First-principles data

Si-Si bond cleavage in Si(OH)3-SiH2PH2 by OH⁻ in aqueous solution (P-doped Si cluster model), 3 further explicit waters, etchant at 1 mol/L, associative path by r2SCAN-D4/SMD//B3LYP-D4 (remark: this method missed its lab check; the change with temperature is unreliable) -> lg(k/s⁻¹) per bond from Eyring theory at 80 °C and c(etchant) = 1 mol/L 4.4
ZnF2 (110) surface, ligand transfer F* + SiCl(CH3)3 → Cl* + SiF(CH3)3, which hands Cl to a top Zn atom (originally bonded to 5 F), 1.65 nm² cell by rev-vdW-DF2//r2SCAN+rVV10 (remark: not checked against measurements) -> ΔE of the deepest bound state found vs. the separated reactants -1.58 eV, ΔE from the most strongly bound state found to the isolated products 0.95 eV
ScF3(100) surface at its five-coordinated site, reaction Sc* + 3 F* + 3 NH3(g) → Sc vacancy + Sc(NH2)3(g) + 3 HF(g) at a top Sc atom (originally bonded to 5 F), 1.62 nm² cell by ωB97M-V//r2SCAN+rVV10 (remark: r2SCAN+rVV10 missed its lab check on which materials etch; includes a rearrangement of the surface; the vacancy's form may be peculiar to r2SCAN+rVV10) -> ΔE_rxn per atom removed (overall reaction) 9.49 eV
amorphous HfO2 with 6.7 OH per nm², surface Hf atom (bonded to 6 O, and to C of the adsorbate; 3.1 Å below the adsorbate-free surface's top heavy atom; one of 2 alike) beside intact adsorbed CH2, coverage 0.84 per nm² by r2SCAN on r2SCAN+rVV10 geometries (remark: one small patch, and a learned potential made the glass; at best metastable, as a reacted form is lower; a bond of the surface opens) -> ground-state Bader charge of Hf 2.62 e, Bader charge of Hf with the core hole (hole charge included) 2.73 e, spread of the Hf 4f7/2 initial-state shifts across like atoms (highest minus lowest) 0.05 eV
OH-terminated α-Al2O3(0001) with 15.3 bridging OH nm⁻², band of the bend of OH bonded to two Al (mixed with the rock of CH3 bonded to Si; the 3rd highest in wavenumber of 3 such; 3 modes per cell) at the reacting site before the step O-SiMe3* + AlMe3 → O-AlMe2* + SiMe4 (earlier: SiMe3(NMe2) binds at O-H and loses NMe2 as HNMe2), 1.4 nm² cell by rev-vdW-DF2 (remark: such values missed their lab check in r2SCAN+rVV10) -> intensity-weighted ⟨ν̃_harm⟩ 814 cm^-1
amorphous Al2O3 sandwiched between TaN(001) electrodes, O atom (bonded to 1 Al at 1.71 Å and 1 Ta at 1.90 Å with an angle of 139°; 2.0 Å into the amorphous Al2O3 from the electrode's outer plane) in a stack by r2SCAN ΔSCF (remark: atoms' shifts narrowly missed their lab check; one small model of the interface; the stack has a lower, rebuilt form; the shift's zero is unsure by a few tenths of an eV) -> ΔEB(O 1s) relative to the a-Al2O3 average taken 3–5.5 Å from the metal electrode -1.84 eV
Ru(0001), with a full layer of H in fcc hollows, C atom (bonded to 2 H and 2 C) of intact adsorbed (3-aminopropyl)triethoxysilane, coverage 0.63 per nm² by r2SCAN+rVV10 (remark: at best metastable, as a reacted form is lower) -> smallest bond length d(C–H) 1.09 angstrom, longest C-H bond distance 1.10 angstrom, shortest C–C bond 1.52 angstrom, d_max(C–C) 1.55 angstrom, Δz above the uppermost heavy atom of the adsorbate-free surface 4.7 angstrom
amorphous indium gallium zinc oxide with an atomic ratio of In:Ga:Zn = 2:3:1, Zn atom (bonded to 5 O; 3.60 Å from the defect) at an O vacancy holding one H (charge +1; as H on metal; the missing O was bonded to 1 In and 2 Ga; nearest metals Ga at 1.6 Å, In at 2.5 Å, Ga at 2.8 Å, Ga at 2.8 Å and In at 3.2 Å) by LAK on r2SCAN geometries (remark: such values missed their lab check; a learned potential made the glass; includes a lasting rearrangement of the glass) -> ⁶⁷Zn NQCC (C_Q) -22.6 MHz
SiH2I2* → SiH2I* + I* on Si/Ti-terminated Ti5Si3(0001) by harmonic transition-state theory on r2SCAN+rVV10//rev-vdW-DF2 (remark: the same calculation in rev-vdW-DF2 missed its lab check on barriers; run without spin, with rev-vdW-DF2's change with spin added; the program warned about an electronic state; an adsorbate has partly split; it probably has a faster way to split) -> log10 kf(200 °C) in s⁻¹ 8.9, log10 kf(300 °C) in s⁻¹ 9.5, log10 kf(400 °C) in s⁻¹ 9.9
Co(CH2CHCH2)(CO)3 adsorbed on Co/Si-terminated CoSi(100) precovered with 6.4 Cl per nm², 1.56 nm² cell by optB88-vdW//rev-vdW-DF2 (remark: the same calculation in rev-vdW-DF2 missed its lab check on clean surfaces; the surface itself rearranges; the layer rearranges into a higher form than its reference, and a lower one may exist) -> Ead (negative = bound) -0.69 eV
one Al adatom on the H-saturated 4H-SiC(0001) surface, a single H on each topmost Si atom by HSE06//r2SCAN+rVV10 (remark: the same calculation in r2SCAN+rVV10 missed its lab check on barriers) -> activation energy for adatom hopping along the easiest direction 0.009 eV
oxidative attack of H2O2 on the Si–Si bond of SiF3–SiH2F (a cluster representing silicon) in water, 3 further explicit waters, etchant at 1 mol/L, multistep oxidation by LC-ωPBE-D3(BJ)/SMD//B3LYP-D4 (remark: this method missed its lab check) -> Gibbs energy change ΔG for forming the prereaction complex from the separated reactants at 25 °C 14.7 kJ/mol, free energy of the Si–O bond-forming transition state TS1 relative to the isolated reactants at 25 °C 23.8 kJ/mol, relative Gibbs free energy of Int1 (bond unbroken, 25 °C, separated reactants = 0) 12.4 kJ/mol, ΔG‡(TS2, H transfer) measured from the separated reactants at 25 °C 15.8 kJ/mol, second-intermediate Gibbs free energy relative to the reactant asymptote, bond whole, 25 °C 14.5 kJ/mol, Gibbs energy of the third transition state relative to the separated reactants (2 Si-O bonds form, Si-Si breaks, O-O breaks and H transfer, 25 °C) 59.5 kJ/mol
heavily aluminum-doped ZnSe (F-43m, 1.4×10²¹ dopant atoms/cm³ on 6.25% of the zinc sites), periodic array of neutral dopants, at the undoped r2SCAN lattice, no spin-orbit coupling by HSE06 on r2SCAN geometries (remark: this method missed its lab check) -> computed shift in bandgap energy from the undoped to the doped crystal (host-like band edges) -0.083 eV
Mo2N (I4_1/amd), chromium replacing molybdenum (Cr_Mo) by optB86b-vdW on r2SCAN geometries (remark: not checked against measurements; the host's order may not be its lowest; the perfect host can distort, which makes this less sure; may not be converged with the cell's size) -> Cr impurity formation energy, referenced to bulk Cr and bulk Mo -0.12 eV
surface-bound PH3 on aluminum-terminated NiAl(100) by detailed balance with unit sticking on RPBE//rev-vdW-DF2 (remark: the same calculation in rev-vdW-DF2 missed its lab check on binding energies) -> log10 of the desorption rate constant in s⁻¹ at 200 °C 11.1, log10 of the desorption rate constant in s⁻¹ at 300 °C 11.7, log10 of the desorption rate constant in s⁻¹ at 400 °C 12.2
Ge(100)-(2×1) with 0.5 ML SH and 0.5 ML H (one of each on every dimer, SH all on one side of the row), band of the skeletal bend at Mo bonded to Cl, two O and S (one mode per cell) at the reacting site after the step S-H* + MoO2Cl2 → S-MoO2Cl* + HCl, 1.3 nm² cell by r2SCAN+rVV10 (remark: not checked against measurements; the product may have lower forms) -> integrated IR absorption intensity per cell, polarised along the surface normal 0.6 km/mol
unsupported 12-cation-layer (101) slab cleaved from ferroelectric o-Hf0.5Zr0.5O2 (Pca21), polar axis c, Hf and Zr in alternate planes, 1×2 cell, with 1 × (O²⁻ added on the positive face and O²⁻ taken off on the negative face) per 74 Å² cell by one-shot HSE06 on r2SCAN+rVV10 orbitals and geometries (remark: not checked against measurements; the bare film is only metastable) -> per-pair energy of adding charges to the surfaces of the bare film (negative means energetically favourable) -1.830 eV, ΔIP vs. bare film (bulk VBM reference, mean of both surfaces) -0.08 eV
rutile O2Sn (P4_2/mnm), bismuth replacing tin (Bi_Sn), net spin 0 μB at charge +1 and 1 μB at charge 0 by DD-r2SCAN -> transition level ε(+1/0) measured from the VBM 2.94 eV, transition level ε(+1/0) measured down from the CBM 1.05 eV
Br adsorbed on clean InP(110), coverage 16.3 nm⁻², reaction Br(g) → Br(surface), 1.47 nm² cell by RPBE//r2SCAN+rVV10 (remark: r2SCAN+rVV10 missed its lab check on metals; a lower structure may exist; a rebuilt layer, which a real surface needn't reach) -> ΔEr averaged over coverage from 0 to this value -1.90 eV
added Rh atom in a-Ta36Si14N50, relaxed from the largest voids, mean over sites by RPBE on r2SCAN geometries (remark: not checked against measurements; a learned potential made the glass; the glass settled further at some sites; an estimate, as the glass settled further at some sites) -> E_sol vs. bulk Rh 0.13 eV
interstitial H near the interface of HfO2 on In-terminated InAs(001), 4.7 Å into the amorphous HfO2 from interface 2, the lower cation-terminated (001) face of InAs against HfO2, bonded to 1 O at charge +1, bonded to 2 Hf at charge -1 by hybrid DFT (HSE06) (remark: one site in one model; this method missed its lab check) -> effective Hubbard correlation energy U of the defect at charge 0 -3.33 eV
wurtzite AlN (P63mc), B on Al's site next to Mg on Al's site, charge 0, spin 1/2, about Cs symmetry, nucleus: Al with 4 N at 1.84 to 1.89 Å, 1.89 Å from the atom with the most spin, mean of 2 alike by hybrid DFT (HSE06) -> aluminum-27 nuclear quadrupole coupling eQV_zz/h 4.83 MHz, η_EFG 0.68, Voronoi atomic spin population ρ 0.000 electrons, site-projected net spin of s character (PAW sphere) -0.003 electrons, net p-electron spin within the atom's projector augmented-wave sphere -0.005 electrons, d-orbital spin population in the atom's PAW sphere 0.004 electrons
a-InZnO (In:Zn = 1:5), O atom (of those within 4 Å) whose 1s level changes most at an O vacancy holding one H (charge +1) by HSE06 on r2SCAN geometries (remark: such values missed their lab check; a learned potential made the glass; some sites include a lasting rearrangement of the glass) -> size of the quadrupole coupling C_Q of ¹⁷O, mean over the 5 sites where it's bonded to 4 Zn 2.45 MHz
the gas-phase dissociative electron attachment e⁻ + Pt(MeCp)Me2(NH2) → Pt(MeCp)Me2⁻ + NH2 by PBE0-D3(BJ)//ωB97X-D3(BJ) (remark: not checked against measurements) -> reaction threshold energy from thermochemistry at 0 K 0.57 eV
the gas-phase protolysis Mo((CH3)3CN)2(N(CH3)2)2 + HI → Mo((CH3)3CN)2(N(CH3)2)I + HN(CH3)2 by ωB97M-V//ωB97X-D3(BJ) (remark: this method missed its lab check on transition metals' reaction enthalpies) -> enthalpy of reaction at 298 K -85.2 kJ/mol, reaction free energy ΔG at 100 °C and 1 bar -92.0 kJ/mol, reaction free energy ΔG at 200 °C and 1 bar -94.0 kJ/mol, reaction free energy ΔG at 300 °C and 1 bar -96.0 kJ/mol, reaction free energy ΔG at 400 °C and 1 bar -97.8 kJ/mol
anatase O2Ti (I4_1/amd), chromium replacing titanium (Cr_Ti), net spin 2 μB at charge 0 and 3 μB at charge -1 by DD-r2SCAN (remark: the carrier changes its orbital on the way; the host also self-traps holes; such barriers missed their lab check, and real ones can be far lower) -> activation barrier for capture of a hole at charge -1, Marcus model 0.13 eV
the reaction SiH3CH3* → CH3* + SiH3* on Si-terminated tetragonal WSi2(112) precovered with 4.0 N(CH3)2 per nm², 1.24 nm² cell by r2SCAN+rVV10//rev-vdW-DF2 (remark: not checked against measurements) -> ΔrE for separately adsorbed species -0.57 eV
zinc-blende GaSb (F-43m), Ag on Ga's site by DD-RSH-CAM -> nearest-neighbor Ag-Sb distance (charge state 0) 2.63 angstrom, Ag displacement from the ideal lattice site, charge state 0 0.07 angstrom
GaInO4Zn (R3m), tantalum replacing zinc (Ta_Zn), ordered model, charge +3, no free-carrier scattering, 1e20 defects/cm³ by PBEsol (partly with r2SCAN force constants) + T-matrix and Boltzmann transport (remark: the same calculation in r2SCAN missed its lab check on dopants that give free carriers; the defect's scattering is probably a little low; the real, disordered material conducts heat much less well) -> mean inverse phonon lifetime at 0.5 THz from defect-induced force-constant changes alone 0.053 ns⁻¹, mean inverse phonon lifetime at 1 THz from defect-induced force-constant changes alone 1.3 ns⁻¹
a C dangling bond (backed by three Si) near the interface of SiO2 on the polar faces of 4H-SiC, 0.8 Å into the 4H-SiC from interface 2, the C face, (000-1), of 4H-SiC against SiO2, total charge 0, reaction: C• + NH3 → C-NH2 + H by r2SCAN+rVV10 + transition-state theory with a kT/h prefactor (remark: one path at one site in one model; not checked against measurements) -> decadic logarithm of the forward rate constant in 1/s, corrected for zero-point energy, at 125 °C -7.4, decadic logarithm of the forward rate constant in 1/s, corrected for zero-point energy, at 400 °C 1.1, log10 k_−1 (k_−1 in s⁻¹, reverse step, ZPE-corrected) at 125 °C 3.1, log10 k_−1 (k_−1 in s⁻¹, reverse step, ZPE-corrected) at 400 °C 7.4
amorphous In-Ga-Zn oxide (In:Ga:Zn = 10:1:1), In atom (bonded to 5 O; 3.96 Å from the defect) at an O vacancy (charge 0; the missing O was bonded to 3 In and 1 Zn; nearest metals In at 2.1 Å, In at 2.1 Å, Zn at 2.6 Å, In at 2.9 Å and Zn at 3.7 Å) by HSE06 on r2SCAN geometries (remark: such values missed their lab check, which had only other elements; a learned potential made the glass) -> C_Q(¹¹⁵In) 208 MHz
ceria (CeO2) (Fm-3m), potassium interstitial (K_i) by hybrid DFT (HSE06) -> nearest-neighbor K-O distance (charge state +1) 2.45 angstrom, nearest-neighbor K-O distance (charge state 0) 2.45 angstrom